Calculations on an O atom (bonded to 1 Ga and 3 Zn; 2.97 Å from the defect) at an O vacancy (charge 0; the missing O was bonded to 1 Ga and 2 Zn; nearest metals Ga at 1.5 Å, Zn at 1.5 Å, Zn at 1.8 Å, Ga at 3.1 Å and Zn at 3.2 Å) in Ga-Zn-O in the amorphous phase (Ga:Zn at. ratio 1:5) with HSE06 on r2SCAN geometries (remark: such values missed their lab check; a learned potential made the glass) yield a quadrupole coupling C_Q of ¹⁷O of 3.05 MHz. Calculations on Li_Ru substitutional defect in amorphous Ru50Zr50 (unweighted average over sites) with PBEsol on r2SCAN geometries (remark: not checked against measurements; a learned potential made the glass; sites were chosen for an easy hop of the host's atom) yield a binding energy to a neighbouring Ru vacancy (positive if they attract) of -0.12 eV. Calculations on the F interstitial in Nb4N3 (I4/mmm) (preferred site, F from HF with H2 evolution) with PBEsol on rescaled r2SCAN geometries (remark: not checked against measurements; the lowest interstitial has a host atom off its site, which may take a high barrier to reach) yield a solution energy (without zero-point energy) of 1.81 eV and a solution energy (with zero-point energy from r2SCAN) of 1.74 eV. With LAK ΔSCF on r2SCAN geometries, we obtain for the O atom (of those within 4 Å) whose 1s level changes most at an O vacancy (charge +2) in amorphous In-Ga-Zn oxide (In:Ga:Zn = 2:3:1) (remark: not checked against measurements; a learned potential made the glass; without the cell's charged background, about 0.2 eV higher per unit of positive charge; some sites include a lasting rearrangement of the glass) a core-level O 1s binding-energy shift (relative to its element's mean in the defect-free film, mean over 36 sites) of 0.41 eV, a core-level O 1s binding-energy shift (relative to its element's mean in the defect-free film, lowest of 36 sites) of -0.71 eV, a core-level O 1s binding-energy shift (relative to its element's mean in the defect-free film, highest of 36 sites) of 1.38 eV, a core-level O 1s binding-energy shift (relative to its element's mean in the defect-free film, mean over the 8 sites where it's bonded to 2 In and 1 Ga) of 0.03 eV, a core-level O 1s binding-energy shift (relative to its element's mean in the defect-free film, mean over the 5 sites where it's bonded to 2 In, 1 Ga and 1 Zn) of 0.41 eV and a core-level O 1s binding-energy shift (relative to its element's mean in the defect-free film, mean over the 7 sites where it's bonded to 1 In and 2 Ga) of 0.73 eV. With PBEsol on rescaled r2SCAN geometries, we obtain for cleavage along a (111) plane doped with W at Ir sites in iridium (Ir) (Fm-3m) (3.91 W atoms/nm² (1 per 4 primitive surface cells), charge-neutral supercell, cleaved between atomic layers 2.22 Å apart) (remark: the same calculation in r2SCAN missed its lab check) a change in the relaxed work of separation per W atom (its segregation energy from the crystal to the new surface, negative if it embrittles) of 0.44 eV and a relative change in the relaxed work of separation (from the pure crystal's) of 5.2 %. Calculations on a Zn atom (bonded to 5 O; 2.54 Å from the defect) at interstitial H (charge +1; as a hydroxyl; nearest metals Zn at 2.5 Å, Zn at 2.5 Å, Zn at 2.5 Å, In at 2.7 Å and In at 2.8 Å) in In-Zn-O in the amorphous phase (In:Zn at. ratio 1:1) with r2SCAN (remark: not checked against measurements; a learned potential made the glass; includes a lasting rearrangement of the glass; without the cell's charged background, about 0.2 eV higher per unit of positive charge; with the core hole its sign may differ) yield an initial-state Zn 1s binding-energy shift (relative to its element's mean in the defect-free film) of -0.05 eV and an initial-state Zn 1s binding-energy shift (relative to the same atom without the defect) of 0.15 eV. With r2SCAN, we obtain for F-43m CdTe containing 9.0×10²⁰ cm⁻³ of Al_Cd defects (6.25% of Cd sites) (ordered neutral dopants, r2SCAN+rVV10 lattice parameters of the pristine host, spin-orbit coupling neglected) (remark: the same calculation in HSE06 missed its lab check; the sampled k-points may miss some valleys) a rise of the absorption edge (undoped host with as many electrons in jellium) of 1.258 eV, an optical effective mass (undoped host with as many electrons in jellium) of 0.367 m_e and a unscreened plasma energy (undoped host with as many electrons in jellium) of 1.84 eV. With LAK on r2SCAN geometries, we obtain for an O atom (bonded to 1 In and 2 Ga; to 2 In and 2 Ga without the defect; 2.50 Å from the defect) at interstitial H (charge -1; as a hydroxyl; nearest metals In at 2.6 Å, Ga at 2.6 Å, In at 2.6 Å, In at 2.6 Å and Ga at 2.9 Å) in amorphous In-Ga-Zn oxide (In:Ga:Zn = 3:2:1) (remark: such values missed their lab check; a learned potential made the glass; it may ionize in a larger cell; metals trap two of the electrons, and in HSE06 such forms are almost never as stable as charge +1) a quadrupole coupling C_Q of ¹⁷O of 4.81 MHz. With HSE06, we obtain for a pair made of substitutional S on the O site and substitutional Sn on the Hf site in monoclinic hafnium(IV) oxide (P2_1/c) (charge -1, spin 1/2, on the O site with 3 Hf at a mean 2.08 Å, about C1 symmetry, nucleus: O with 2 Hf at 2.01 to 2.09 Å and 1 Sn at 2.04 Å, 2.04 Å from the atom with the most spin) (remark: this charge is never the stable one) an isotropic ¹⁷O hyperfine coupling a of -42.3 MHz, an axial ¹⁷O hyperfine coupling b (A∥ = a + 2b) of -6.31 MHz, a quadrupole coupling eQVzz/h of ¹⁷O of -2.05 MHz, a field-gradient asymmetry η of 0.63, a net spin on the atom (in its Voronoi cell) of 0.041 electrons and a net s spin on the atom (in its PAW sphere) of 0.005 electrons. With HSE06 on r2SCAN geometries, we obtain for a Ga atom (bonded to 4 O; to 5 O without the defect; 3.08 Å from the defect) at an O vacancy (charge +2; the missing O was bonded to 1 In and 2 Ga; nearest metals In at 2.3 Å, Ga at 2.5 Å, Ga at 2.9 Å, Ga at 3.1 Å and Ga at 3.3 Å) in In-Ga-O in the amorphous phase (In:Ga at. ratio 1:5) (remark: such values missed their lab check; a learned potential made the glass; includes a lasting rearrangement of the glass) a quadrupole coupling C_Q of ⁷¹Ga of -24.1 MHz. With DD-RSH-CAM, we obtain for substitutional Co on the La site in A-type lanthanum sesquioxide (remark: this method missed its lab check on levels) an emission width at 300 K (electron capture at charge 0) of 0.82 eV. Calculations on C on B's site next to C on B's site in BN (F-43m) (charge 0, C2v symmetry, atom: the other of the defect's two C, with 3 N and 1 C as neighbours) with RPBE at r2SCAN's lattice yield a single-atom (Einstein) wavenumber (stiffest axis, with all other atoms held) of 1035 cm-1. With rev-vdW-DF2 on r2SCAN+rVV10 geometries, we obtain for the reaction Si-Si + NH3 → Si-NH2 + H-Si of one molecule with one Si-Si bond in Si-rich a-SiN:H with 13 at.% H (Si52N56H16 model) (one site selected for a low-lying transition state, d(Si–Si) = 2.6 Å, attacked Si with 2 N and 2 Si neighbors, leaving Si with 1 N and 3 Si, ∠ at the latter = 109°, 112° and 126° from this bond) (remark: the same calculation in r2SCAN+rVV10 missed its lab check on reaction energies; the glass is a bond-switching model) a reaction energy (from the free gas and the empty glass, negative if favourable) of -0.33 eV. With r2SCAN+rVV10, we obtain for strontium and tungsten co-doped HfO2, antipolar orthorhombic phase (Pbca), at 6.25% and 6.25% of cation sites, respectively (fully relaxed, single Hf28Sr2W2O64 SQS) an effective coordination number of O of 3.3 and a mean bond length of O of 2.119 Å. Calculations on an O atom (bonded to 3 In and 1 Ga; 2.42 Å from the defect) at interstitial H (charge -1; as H on metal; nearest metals Ga at 1.7 Å, In at 1.9 Å, In at 2.3 Å, Zn at 3.2 Å and Ga at 3.5 Å) in amorphous phase of In-Ga-Zn-O with 3:1:2 cation stoichiometry with HSE06 on r2SCAN geometries (remark: such values missed their lab check; a learned potential made the glass; usually not the lowest form at this charge) yield a quadrupole coupling C_Q of ¹⁷O of -1.60 MHz. Calculations on the etch step (*Ge)(*GeH)2GeH + H2(g) → (*GeH)2GeH2 + *GeH (H2 breaking the Ge-Ge back bond) on Ge(110) with a monolayer of H (one on each outermost Ge atom) (1.36 nm² supercell) with transition-state theory on r2SCAN+rVV10 (remark: this method missed its lab check on barriers) yield a log10 of the rate of crossing the barrier in s⁻¹ (from the gas at 1 Torr, per free site, 25 °C) of -38.6, a log10 of the rate of crossing the barrier in s⁻¹ (from the gas at 1 Torr, per free site, 250 °C) of -19.9 and a log10 of the rate of crossing the barrier in s⁻¹ (from the gas at 1 Torr, per free site, 600 °C) of -9.9. With LAK on r2SCAN geometries, we obtain for an In atom (bonded to 6 O at 2.08 to 2.56 Å) in In-Ga-O in the amorphous phase (In:Ga at. ratio 3:1) (quenched sample no. 6, free of defects) (remark: such values missed their lab check, which had only other elements; a learned potential made the glass; the sign means little, as η is near 1) a quadrupole coupling C_Q of ¹¹⁵In of -174 MHz. Calculations on vacancy-mediated Cr diffusion in niobium diboride (NbB2) (P6/mmm) (occupying the Nb lattice site, associated with a missing Nb atom) with optB86b-vdW on r2SCAN geometries yield a magnetic moment of Cr (at the transition state) of 0.9 μB. Calculations on the band of the rock of CH3 bonded to Si (mixed with the antisymmetric Si-C stretch of CH3 bonded to Si; the 2nd highest in wavenumber of 3 such; 2 modes per cell) at the reacting site before the step O-SiMe3* + Sn(NMe2)4 → O-Sn(NMe2)3* + SiMe3(NMe2) (earlier: SiMe3(NMe2) binds at O-H and loses NMe2 as HNMe2) on alpha-cristobalite SiO2 (101) surface carrying 4.9 × 10¹⁴ single silanols/cm² (1.6 nm² supercell) with r2SCAN+rVV10 yield a share of the named motion in the band of 58 %. Calculations on an ordered monolayer of the aminosilane C15H33NSi (O-H* + R-SiMe2(NMe2) → O-SiMe2R* + HNMe2, R = undec-10-enyl) on 4H-SiC(0001) slab whose top Si atoms each carry one OH (1-molecule cell, 3.05 molecules/nm²) with rev-vdW-DF2 (remark: this kind of calculation missed its lab check; on the hexagonally stacked one of this polytype's two terraces; the reference surface relaxed to a lower form) yield a monolayer thickness (from the uncoated surface's top atom to the molecules', not counting H) of 10.4 Å. Calculations on a Zn atom (bonded to 4 O at 1.93 to 2.02 Å) in amorphous phase of In-Ga-Zn-O with 1:3:6 cation stoichiometry (quenched sample no. 8, free of defects) with LAK on r2SCAN geometries (remark: such values missed their lab check; a learned potential made the glass) yield a quadrupole coupling C_Q of ⁶⁷Zn of 14.8 MHz. Calculations on I on P's site in In4AsP3 (P-43m) (an ordered alloy) with DD-RSH-CAM (remark: a further charge may be stable) yield a highest stable charge of 2 e and a lowest stable charge of 0.00 e. Calculations on one F atom replacing one O atom in a-InGaZnO4 (original O-site coordination: 1 Zn + 3 In at 1.97, 2.06, 2.20 and 2.21 Å, respectively) with DD-PBE0 (remark: a learned potential made the glass; not checked against measurements; one site in one model) yield a Fermi level, counted upwards from the conduction band minimum, at which the ion takes two electrons and parts into a neutral O vacancy and a distant ion (charge +1) of -0.38 eV. Calculations on substitutional Ir on the Ga site in beta-gallium sesquioxide (Ga site type: 6 × O at mean 2.00 Å, spin polarization 1 μB at q = +1 and 0 μB at q = 0) with r2SCAN (remark: such values missed their lab check) yield an emission width at 0 K (electron capture at charge +1) of 0.50 eV.